Q: What does HSE06 hybrid DFT give for Pb substituting for Al (next to 1 Au and 3 Ge) in CaAuAl4Ge2 (R-3m) (1 in 16)?
A: The substitution energy is 1.34 eV.